With rev-vdW-DF2//r²SCAN+rVV10, we obtain for MoOCl4 on clean monoclinic WO3(001) (molecularly adsorbed at 0.92 per nm²) (remark: not checked against measurements) an adsorption energy (negative if bound) of -0.96 eV.
With r²SCAN molecular dynamics, we obtain for one impact of a neutral 25 eV Ar atom on pristine (100)-oriented Si0.5Ge0.5 surface with p(2×2)-ordered asymmetric dimers (incident along the normal, aimed at a point 0.1 Å from the highest Si atom, on a line that passes 0.10 Å from Si 0.9 Å below the top and 1.97 Å from Ge 3.1 Å below the top, slab at 0 K, depths below the host's highest atom, negative above it) (remark: one trajectory, not a mean) a gain in potential energy (at 46.7 fs) of 12.02 eV, a gain in potential energy (at 70 fs) of 8.60 eV, a gain in potential energy (at 113.6 fs) of 13.81 eV, a gain in potential energy (at 155.6 fs) of 16.70 eV, a gain in potential energy (at 197.6 fs) of 15.19 eV and a gain in potential energy (at 233.6 fs) of 13.65 eV.
Calculations on an In atom (bonded to 5 O; to 6 O without the defect; 2.48 Å from the defect) at an O vacancy holding one H (charge +1; as H on metal; the missing O was bonded to 2 In and 2 Zn; nearest metals Zn at 1.8 Å, In at 2.1 Å, In at 2.5 Å, Zn at 2.6 Å and In at 3.1 Å) in amorphous multicomponent oxide with In, Ga and Zn cations in a mole ratio of 3:1:2 with HSE06 on r²SCAN geometries (remark: such values missed their lab check, which had only other elements; a learned potential made the glass; the sign means little, as η is near 1) yield a quadrupole coupling C_Q of ¹¹⁵In of -227 MHz.
Calculations on the reaction O-H* + Hf(NMe2)4 → O-Hf(NMe2)3* + HNMe2 (Hf(NMe2)4 = tetrakis(dimethylamido)hafnium) at a full inhibitor layer of butanethiol (bound by BuSH + OH* → C4H9S* + H2O; 3.0 per nm²), less one molecule per cell, on hydroxylated m-ZrO2(-111) with 4.5 × 10¹⁴ bridging OH/cm² (cell footprint 1.33 nm²) with HSE06-D3(BJ)//r²SCAN+rVV10 (remark: not checked against measurements) yield a reaction energy (from the separated reactants to the adsorbed products) of -1.32 eV.
With r²SCAN + a Boltzmann size-effect model, we obtain for Heusler ScCu2In (space group Fm-3m) ((111) top surface, current along [10-1], single crystal with fully diffuse surfaces) (remark: not checked against measurements; its bulk resistivity comes from a calculation that missed its lab check) a thin-film resistivity at 295 K (5 nm thick) of 31.4 μΩ cm, a thin-film resistivity at 295 K (10 nm thick) of 22.6 μΩ cm and a thin-film resistivity at 295 K (20 nm thick) of 18.0 μΩ cm.
With r²SCAN+rVV10, we obtain for the reaction Si-CH3 + HCl → Si-Cl + CH4 of one molecule with one Si-CH3 bond in porous organosilica glass (SiCOH) with Me/Si = 2/3 (simulation cell: Si27C18O45H54) (one representative site, d(Si–C) = 1.84 Å, attacked Si bound to 3 O + 1 C, leaving C to 3 H + 1 Si, ∠Si–C–X = 111°, 111°, 112°) (remark: not checked against measurements; the glass is a bond-switching model) an energy of the molecule beside the bond before it reacts (relative to the free gas and the empty glass) of -0.33 eV.
Calculations on the gas-phase dissociation SnHI → SnH + I with ωB97M-V//ωB97X-D3(BJ) (remark: not checked against measurements) yield a bond dissociation energy at 0 K of 2.58 eV.
Calculations on the gas-phase reaction Sb(OH)2 → Sb(OH) + OH with PBE0-D3(BJ) yield a Sb-O distance to the leaving ligand in the reactant of 1.963 Å, a total Wiberg-Mayer bond order to the leaving ligand of 0.82, a relaxed force constant of the bond that breaks of 299 N/m, a Bader charge on the leaving ligand in the reactant of -0.63 e and an electronic dissociation energy to unrelaxed fragments of 339 kJ/mol.
With ωB97M-V//ωB97X-D3(BJ), we obtain for the gas-phase ion-pair formation e⁻ + TeCl(NH2) → Te(NH2)⁺ + Cl⁻ + e⁻ (remark: not checked against measurements; a ground state's spin is unsure) a thermochemical threshold energy at 0 K of 7.32 eV.
With rev-vdW-DF2, we obtain for NH2* + O* → NH* + OH* on Ru(10-15) (remark: not checked against measurements) a reaction energy (each species adsorbed separately) of 0.33 eV.
Calculations on the aqueous cleavage of the Si-H bond of Si-H on the dimer of a nine-atom cage cut from Si(100) and capped with H (a cluster model of silicon) by water (+3 explicit H2O, pure H2O, associative) with ωB97M-V/C-PCM//B3LYP-D4 (remark: this method missed its lab check) yield a Gibbs energy of the reactant complex relative to the separated reactants (25 °C) of 27.1 kJ/mol, a Gibbs energy of the intermediate relative to the separated reactants (adduct, 25 °C) of 129.9 kJ/mol, a Gibbs energy of the second transition state relative to the separated reactants (Si-H breaks and 2 H transfers, 25 °C) of 149.7 kJ/mol and a Gibbs energy of the product complex relative to the separated reactants (25 °C) of -20.8 kJ/mol.
With LDA, we obtain for antipolar orthorhombic Pbca HfO2 with cation fractions of 6.25% gadolinium and 6.25% tantalum (σ = 0, single SQS configuration, Hf28Gd2Ta2O64) (remark: not checked against measurements) a shortest edge of the pseudocubic cell of 4.967 Å, a middle edge of the pseudocubic cell of 5.017 Å and a longest edge of the pseudocubic cell of 5.186 Å.
With PBE0-D3(BJ), we obtain for the gas-phase reaction AsH2(NEtMe) → AsH + HNEtMe a magnitude of the transition state's imaginary frequency of 1492 cm-1, a As-H distance in the transition state (breaking bond) of 1.638 Å, a As-N distance in the transition state (breaking bond) of 2.022 Å and a N-H distance in the transition state (forming bond) of 1.404 Å.
With rev-vdW-DF2, we obtain for an adlayer of RuCp on Al-terminated RuAl(100) (1.61 nm² of surface per periodic cell) (remark: a forced packing, past saturation; the program warned about an electronic state) a work function (5.6 per nm²) of 4.21 eV and a mean Bader charge per adsorbate (5.6 per nm²) of -1.21 e.
With r2SCAN, we obtain for phosphorus on the oxygen site in alpha-quartz silicon dioxide (space group No. 154) (total magnetization (μB): 1 for q = +4, 0 for q = +3, metastable minimum for q = +4) (remark: it has rearranged away from the named sites; one charge is never the lowest (negative U); an unsure charge correction; one vibration describes it poorly; one charge would lose its carrier to a band; such values missed their lab check) an effective phonon energy (charge +4, along the +4/+3 configuration coordinate) of 43 meV, a Huang Rhys factor (charge +3, from the geometry of charge +4) of 79, an effective phonon energy (charge +3, along the +4/+3 configuration coordinate) of 33 meV and an emission width at 0 K (electron capture at charge +4) of 0.48 eV.
Calculations on the reaction La(hfac)2* + Cl* → La vacancy + LaCl(hfac)2(g) at a top La atom (originally bonded to 8 Cl) on (10-10) LaCl3 (simulation cell with a 1.96 nm² cross-section parallel to the surface) with r²SCAN+rVV10 (remark: not checked against measurements) yield a desorption energy of the etch product of 4.45 eV.
With PBEsol on r²SCAN geometries, we obtain for Bi interstitial in a-Si3N4 (charge -1, Fermi level at the gap centre, ⟨lowest-energy site⟩ averaged over the simulation cells) (remark: not checked against measurements; a learned potential made the glass; the guest binds to a flaw of the glass in some cells) a solution energy (against bulk Bi) of 3.77 eV and a solution energy (against a free Bi atom) of 0.87 eV.
With HSE06, we obtain for V_O + 2 H near the a-Al2O3/a-In3GaZn2O8 interface (distance from interface 1 into the amorphous In3GaZn2O8: 0.4 Å) (remark: one site in one model; one charge is only metastable; the glass itself may hold the carrier; the passivant doesn't stay bonded at the defect; this method missed its lab check) a transition level above valence band of amorphous In3GaZn2O8 (+4/+2) of 2.31 eV.
With optB88-vdW//rev-vdW-DF2, we obtain for TaI_ads → Ta_ads + I_ads on TaSi2(10-12), Si-terminated (remark: this method puts whole depositions too far uphill; the surface itself rearranges) a reaction energy (each species adsorbed separately) of 1.02 eV.
Calculations on a defect pair of substitutional carbon and an interstitial hydrogen atom in diamond cubic elemental silicon (charge -1, atom: Si with 3 Si at 2.29 to 2.30 Å, 2.0 Å from the defect) with HSE06 ΔSCF on r²SCAN geometries (remark: such values missed their lab check; one k-point can split like atoms by about 0.3 eV; the frozen core may make Si's shifts 10 to 20% too large) yield a core-level Si 2p binding-energy shift (relative to the perfect crystal) of -1.54 eV.
With ωB97M-V/C-PCM//B3LYP-D4, we obtain for water attack facilitated by HF(aq) on the SiN_x model cluster Si(NH2)2F-NHSiH3 with rupture of the Si–N bond (associative attack at 1 molar etchant, with 3 more water molecules included explicitly) (remark: this method missed its lab check; the change with temperature is unreliable; ωB97M-V's Si-N barriers are far below those from measured etch rates) a log10 of the Eyring rate per bond in s⁻¹ (80 °C, 1 mol/L of etchant) of 4.8.
With PBE0-D3(BJ), we obtain for gaseous MoF6 a Mo-F distance (centre to ligand) of 1.817 Å, an intrinsic atomic orbital charge on the central Mo of 2.35 e and a Bader charge on the central Mo of 3.31 e.
Calculations on the reaction [C6H6N]* + MoCp2H2 → H* + [C6H6N]MoH(C5H5)2 (MoCp2H2 = bis(cyclopentadienyl)dihydridomolybdenum) at a full inhibitor layer of aniline (bound by aniline + OH* → C6H6N* + H2O; 4.5 per nm²), less one molecule per cell, on amorphous Al2O3 surface with an OH density of 7.2 nm⁻² (at a gas pressure of 10 Pa, in a 1.11 nm² simulation cell) with transition-state theory on optB88-vdW//r²SCAN+rVV10 (remark: not checked against measurements; from a constrained structure, not a true saddle; one patch of a glass that a learned potential made; the slab has a lower form; with estimated vibrations) yield a log10 of the net rate per site in s⁻¹, ignoring competing reactions (150 °C) of -25.0, a log10 of the net rate per site in s⁻¹, ignoring competing reactions (250 °C) of -20.4 and a log10 of the net rate per site in s⁻¹, ignoring competing reactions (350 °C) of -17.2.
With r²SCAN + spin-orbit coupling, we obtain for Lu5Pt3 (space group No. 193) (geometry optimized at the r²SCAN level) a mean Fermi velocity of 2.43 ×10⁵ m/s.
Calculations on gaseous CoI⁺ (quartet, cation of: cobalt monoiodide) with PBE0-D3(BJ)//ωB97X-D3(BJ) (remark: the doublet is spin-contaminated, so the true gap may differ much; an electronic state is unsure) yield an electronic energy of the doublet relative to the quartet of 0.66 eV.
With rev-vdW-DF2, we obtain for the reaction Ni(acac)2* → Ni(CH3C(O)CC(CH3)O)(acac)* + H* on Al/Ni-terminated NiAl(110) precovered with 2.4 CH3 per nm² (1.64 nm² cell, acac: acetylacetonate) (remark: this method missed its lab check on clean surfaces' barriers; any barrier to entering the layer is left out) an energy of the transition state relative to the gas-phase reactant of 0.06 eV.
With HSE06 on r²SCAN+rVV10 geometries, we obtain for wurtzite AlN doped with Sc (33.3% of all cation sites), with the dopants restricted to alternating c-planes (stress-free conditions, Al32Sc16N48 computational cell, 48 formula units reversing polarization by the lowest-barrier unconstrained path located) (remark: not checked against measurements) a switching barrier of 67.2 meV per formula unit.
With DLPNO-CCSD(T)/CBS//B3LYP-D4 plus ωB97M-V/SMD solvation, we obtain for the aqueous cleavage of the Si-N bond of Si(NH2)3-NH2 (a cluster model of silicon nitride) by HCl (3 further explicit waters, etchant at 1 mol/L, its parts already together, an alternative to the lowest path found, associative path) (remark: this method missed its lab check; ωB97M-V's Si-N barriers are far below those from measured etch rates) a Gibbs energy barrier at 25 °C (largest rise from the reactants or any minimum reached first) of 57.1 kJ/mol.
Calculations on O-site vacancy in amorphous quaternary In–Ga–Zn–O, In:Ga:Zn = 5:1:6 (162-atom supercell, sample 2, E_F at the CBM, referenced to ½O2) with HSE06 (relaxed in HSE06) (remark: a learned potential made the glass; not checked against measurements; corrected for the glass's own relaxation) yield a formation energy at the most stable site (charge +2) of 1.55 eV.
Calculations on the reaction (EtCp)* → cyclo[C(CHCH3)CHCHCHCH]* + H* on Ir(111) with RPBE//rev-vdW-DF2 yield an activation barrier from the adsorbed reactant of 0.56 eV.
Calculations on the dissociation of adsorbed SiH3Cl into adsorbed SiH2Cl and H on the Si-terminated (111) surface of C54-phase TiSi2 with 8.8 preadsorbed Si atoms per nm² (1.36 nm² of surface per periodic cell) with harmonic transition-state theory on optB88-vdW//rev-vdW-DF2 (remark: the same calculation in rev-vdW-DF2 missed its lab check on clean surfaces' barriers) yield a log10 of the forward rate constant in s⁻¹ (200 °C) of 1.5, a log10 of the forward rate constant in s⁻¹ (300 °C) of 3.2, a log10 of the forward rate constant in s⁻¹ (400 °C) of 4.4, a log10 of the backward rate constant in s⁻¹ (300 °C, per site at unit coverages) of 0.1 and a log10 of the reaction probability per collision from the gas (300 °C) of -8.6.
Calculations on bismuth on the silicon site in β-trisilicon tetranitride with r²SCAN with HSE06 band edges (remark: this method missed its lab check) yield a highest stable charge of 1 e and a lowest stable charge of -3 e.